Computed values

| Compound | Space group | Case | Method | Remark | Result |
|---|---|---|---|---|---|
| μ-Co6Ta7 | - | - | r²SCAN | the magnetic order is undecided | largest atomic magnetic moment 0.76 Bohr magnetons; magnetization 0.06 T; absolute DOS spin polarization at EF 10 %; energetic preference for ferromagnetism over the lowest-lying alternative ordering -3 meV per magnetic atom |
| Cu2PrPt3 | No. 191 | - | r²SCAN | - | E_form -0.70 eV per atom |
| AgInMg14 | No. 123 | - | r²SCAN | - | calculated bandgap 0.00 eV |
| Hf3CuGa3 | Cmcm | - | r²SCAN | - | incompressibility 135 GPa |
| LiO2Sc | No. 141 | - | r²SCAN | - | optical dielectric constant calculated with r2SCAN 3.94 |
| Al4As4SeZn | No. 160 | - | r²SCAN+rVV10 | - | elastic shear modulus 41 GPa; Young's modulus 105 GPa |
| Ag2ZnSnTe3S | Cm | - | HSEsol | - | E_form -0.31 eV per atom |
| AgInS5Zn3 | No. 1 | carbon interstitial | r²SCAN, against HSE06's band edges | - | donor CTL below the CB minimum 1.31 eV; defect acceptor level above the valence band edge 1.73 eV; deepest defect energy level (above the VBM or below the CBM, whichever is closer) 1.10 eV |
| Ca8Pt7GeF48 | R-3 | - | r²SCAN0 | - | ρ 4.68 g cm⁻³; formation energy with respect to competing phases 0 meV/atom |
| orthorhombic perovskite GaHoO3 | - | - | r²SCAN | - | incompressibility 206 GPa |
| ordered BeGeAs1.5P0.5 | No. 5 | germanium-site manganese | r²SCAN, against HSE06's band edges | - | defect acceptor level above the valence band edge 0.25 eV; deepest defect energy level (above the VBM or below the CBM, whichever is closer) 0.36 eV |
| ordered PtSe0.25S0.75 | No. 115 | - | the study of doping limits (r²SCAN, against HSE06's band edges) | - | n-type doping limit below the CBM -0.097 eV; p-type doping limit above the VBM -0.59 eV |
| OSc4Zr (110) | No. 15 | - | r²SCAN+rVV10 | - | electron work function 3.20 eV |
| N4Ti2Zr | No. 227 | - | r²SCAN | - | mean atomic volume 11.7 Å³/atom |
| CaRhBi | Pnma | no spin | r²SCAN | - | ρ 8.44 g cm⁻³; cohesive energy Ec 3.91 eV per atom; Fermi-level density of states 0.518 per eV per atom |
| Mn2RuV3 | No. 123 | - | r²SCAN | - | ρ 7.53 g cm⁻³; formation energy with respect to competing phases 17 meV/atom; cohesive energy Ec 4.72 eV per atom; Fermi-level density of states 0.63 per eV per atom |